Calculated properties

GGA-PBEsol run on Zn₂CuRu in No. 166, (10-10) surface, 7.7 Å film finished: work function φ = 4.50 eV
DFT-LDA run on VTiSi₄ in No. 12, (001) surface, 14.2 Å film (remark: doubtful: it includes the strain energy of another functional's geometry) finished: surface energy γ = 1.67 J/m²
PET-OMat-S (machine-learned potential) run on VNb₂Ta₄ in No. 11 finished: transverse sound velocity vt of the polycrystalline aggregate = 1.334 km s⁻¹, elastic-constant Debye temperature TD = 173.5 K
r2SCAN+D3(BJ) run on RbCsO₂Cl in No. 8, (010) surface, 7.3 Å film (remark: doubtful: the cells may differ in a second way, such as a distortion that only some of them made, so their differences needn't come from the stated change) finished: work function φ = 3.95 eV
GGA-PBEsol run on Bi₂Ir in No. 12, (001) surface, 11.4 Å film finished: work function φ = 3.96 eV
HSE12 run on Sc2InN3 in Pmmn, (010) surface, 9.1 Å film finished: ionization energy = 4.53 eV
r²SCAN run on AlFeCo₂ in No. 225, lithium substituting for cobalt (LiCo), 12.5% Li finished: lattice parameter a = 5.680 angstrom, average of the 8 shortest interatomic distances from the doping site = 2.478 angstrom, relative change in volume per atom = 1.216 %
HSE06+D3 run on HfSeH₂ in No. 166, nanosheet, 3 layers finished: calculated bandgap energy = 1.34 eV